Computed values

1. Na2SrSeS [P-3m1], 2 + 2 superlattice: r2SCAN energy of formation -1.71 eV per atom
2. NbMoCN [P-3m1], (2,2) superlattice: vdW-DF energy of formation -0.56 eV per atom